DFT results

Q: What does PBEsol on HSE06 geometries give for a defect pair of a Zn-for-Al substitution and a Zn-for-Al substitution in 2H-AlN (charge +1, spin 3/2, about Cs symmetry, nucleus: Al with 4 N at 1.86 to 1.89 Å, 1.89 Å from the atom with the most spin) (remark: the isotropic part lacks core polarization)?
A: The ²⁷Al isotropic hyperfine coupling constant is -10.1 MHz and the b(²⁷Al) = (A_∥ − A_iso)/2 is 0.41 MHz.